Computed values

rhombohedral FrAtBr2 (#166) | r2SCAN+rVV10 shifted to the HSE06 gap | n⊥c (λ = 589 nm): 1.83 | refractive index along the c axis at 589 nm: 2.69
rhombohedral BaIrF6 (#166) | r2SCAN shifted to the HSE06 gap | n⊥c (λ = 589 nm): 1.75 | refractive index along the c axis at 589 nm: 1.77
triclinic Ag7NbS6 (#1) | r2SCAN shifted to the HSE06 gap | principal refractive index at 589 nm (21° from a): 3.25 | n (λ = 589 nm, E at 62° to b): 3.45 | n (λ = 589 nm, E at 29° to b): 3.52
tetragonal Ra3OsO7 (#127) | r2SCAN shifted to the HSE06 gap | n⊥c (λ = 589 nm): 2.61 | refractive index along the c axis at 589 nm: 2.71
orthorhombic Y2MnN3 (#71) | r2SCAN shifted to the HSE06 gap | index of refraction along a at a wavelength of 589 nm: 3.55 | refractive index for 589 nm light polarised parallel to the b-axis: 3.61 | refractive index along the c axis at 589 nm: 2.62
Ba4N2ICl (R-3m) | r2SCAN+rVV10 shifted to the HSE06 gap | n⊥c (λ = 589 nm): 2.42 | refractive index along the c axis at 589 nm: 2.44
orthorhombic NaEuTi2O6 (#31) | r2SCAN shifted to the HSE06 gap | index of refraction along a at a wavelength of 589 nm: 2.33 | refractive index for 589 nm light polarised parallel to the b-axis: 2.34 | refractive index along the c axis at 589 nm: 2.33
triclinic Cs2Se4S (#2) | r2SCAN+rVV10 shifted to the HSE06 gap | refractive index at 589 nm at 32° to the c axis: 2.25 | principal refractive index at 589 nm (22° from a): 2.32 | n (λ = 589 nm, E at 50° to b): 4.00
monoclinic TlCuCdS2 (#13) | r2SCAN+rVV10 shifted to the HSE06 gap | refractive index at 589 nm at 45° to the c axis: 2.74 | refractive index for 589 nm light polarised parallel to the b-axis: 2.86 | principal refractive index at 589 nm (29° from a): 3.06
triclinic CdB3O3(OH)5·H2O (#2) | r2SCAN+rVV10 shifted to the HSE06 gap | refractive index at 589 nm at 39° to the c axis: 1.57 | refractive index at 589 nm at 51° to the c axis: 1.60 | n (λ = 589 nm, E at 23° to b): 1.62
C18H14CuN8O8S2 (P-1) | r2SCAN+rVV10 shifted to the HSE06 gap | refractive index at 589 nm at 28° to the c axis: 1.68 | n (λ = 589 nm, E at 39° to b): 1.90 | principal refractive index at 589 nm (51° from a): 2.07
monoclinic Li3NpV2S6 (#12) | r2SCAN shifted to the HSE06 gap | refractive index for 589 nm light polarised parallel to the b-axis: 1.96 | refractive index approximately perpendicular to (001) at a wavelength of 589 nm: 2.55 | principal refractive index at 589 nm (4° from a): 3.09